DFT results

| Compound | Space group | Theory | Remark | Result |
|---|---|---|---|---|
| Ba2O6SrTe | I4/m | DFT-HSE06 | - | computed direct gap E_g^dir 5.35 eV |
| Cl4Cs3F2Ti | I4/mmm | DFT-PBE | - | V/N 32 Å3/atom |
| potassium cyanide | P6_3mc | DFT-r2SCAN | - | magnetic moment 0.0 μB per atom |
| CdMnO3 | R-3 | r²SCAN+rVV10 | - | E_form -1.8 eV atom⁻¹ |
| Al4FeInSc | P4/mmm | DFT-r2SCAN | - | density 4.46 g/cm^3; energy above the convex hull of competing phases 38 meV per atom; cohesive energy 3.97 eV atom⁻¹; DOS at the Fermi level 0.25 per eV per atom |
| Mn4NaO8 | P4_2/m | r²SCAN+U | the magnetic order is undecided | maximum local moment m_max 3.26 μ_B; J_s 0.00 T; energy by which FM order is favored over the best competing order -20 meV per magnetic atom |
| LiPt4Zn3 | Pmmm | DFT-r2SCAN | - | E_form -0.6 eV atom⁻¹ |
| Fe3N2NaO2 | Pc | DFT-r2SCAN | - | V/N 12 Å3/atom |